Simulation summary

Ge4AsP3 (#107) by HSEsol → theoretical bandgap energy 0.00 eV
Cs2Li2SeTe (#99) by GGA-PBEsol → theoretical bandgap energy 2.26 eV
ZrRhAu2 (#123) by BEEF-vdW → theoretical bandgap energy 0.00 eV
Ni5AuSn6 (#148), under 12 GPa pressure by HSE → theoretical bandgap energy 0.00 eV
Zr2NS (#194) by rSCAN → theoretical bandgap energy 0.00 eV
Sb3GaN2As2 (#38), using the In3GaN2As2 cell parameters by vdW-DF2 → theoretical bandgap energy 0.00 eV
ZrTa3Ge4Te4 (#107) by HSE06+D3(BJ) → theoretical bandgap energy 0.00 eV
Zr3B4 (#71), using the Ti3B4 cell parameters by HSE → theoretical bandgap energy 0.00 eV
RbLiI2O6 (#6) by MS0 → theoretical bandgap energy 3.48 eV
TiMnRhPb (#216) by HISS (remark: doubtful) → theoretical bandgap energy 0.61 eV
BaPtSn3 (I4mm), on the lattice of BaPtGe3 by PBEsol+SOC → theoretical bandgap energy 0.00 eV
AgCuAu2 (#25) by r²SCAN+rVV10 → theoretical bandgap energy 0.00 eV
γ-TiAl (P4/mmm), +2.4% shear strain between [001] and [110] by PBEsol+DMFT → theoretical bandgap energy 0.00 eV; vs experimental value: unstrained TiAl (phase not stated): band gap = 0 eV (metallic, no gap)
Zr3MnO (Pm-3m) by r²SCAN → theoretical bandgap energy 0.00 eV
Hf2ZrPbO8 (#82) by AK13 → theoretical bandgap energy 2.72 eV
Cs2LiOCl (P4/mmm) by HSE12s → theoretical bandgap energy 3.35 eV
pyrite-type cadmium peroxide, -1.2% equibiaxial strain in (110) by HSE → theoretical bandgap energy 3.07 eV
TiMoPt6 (#123) by HSE → theoretical bandgap energy 0.00 eV
Au2CdSiTe4 (#121) by BEEF-vdW → theoretical bandgap energy 0.00 eV
YBi3O4Se2 (#38), -1% equibiaxial strain in (001) by HSE12s → theoretical bandgap energy 2.18 eV
CuInSe2 (copper indium diselenide) (#156) by revPBE0 (remark: doubtful: the run may have ended in a false, metastable or unconverged electronic or spin state) → theoretical bandgap energy 0.34 eV; vs experimental value: CuInSe2 (phase not stated): band gap = 1.04 eV (bulk)
LaFeNiSi2 (I-4m2) by TM → theoretical bandgap energy 0.00 eV
WVC2 (#157) by HSE → theoretical bandgap energy 0.00 eV
Ag2O3 (Fdd2), -3% biaxial strain in the (100) plane by GGA-PBEsol → theoretical bandgap energy 0.45 eV